When a vacuum-separated ZrO2 (100) slab containing 6 cation planes and constructed from the non-centrosymmetric orthorhombic structure (space group Pca2_1) (polar axis c, 1×2 cell, bare, doped with 2 Ga for Zr and 1 O vacancy per 51 Å² cell, dopants in the outermost cation layer) is calculated with one-shot HSE06 on r2SCAN+rVV10 orbitals and geometries (remark: not checked against measurements; the doped film is only metastable), the solution energy per Ga from beta-Ga2O3, precipitating monoclinic ZrO2 is -0.146 eV per Ga.